Calculations on ZB ZnO containing indium dopants on 8.33% of cation sites and compensating cation vacancies at a site fraction of 4.17% (stress-free, one quasi-random Zn42In4O48 cell) with r2SCAN+rVV10 yield an effective coordination number of In of 4.2, a mean bond length of In of 2.088 Å, an effective coordination number of Zn of 4.0, a mean bond length of Zn of 1.964 Å, an effective coordination number of O of 3.8 and a mean bond length of O of 1.972 Å.